Computed values

Formula  Functional  r(In-Br) between the central atom and the ligand [Å]  IAO charge on the central In [e]  net atomic charge of the central indium atom by Bader partitioning [e]
gaseous InBr3  PBE0-D3(BJ)  2.436  0.81  1.43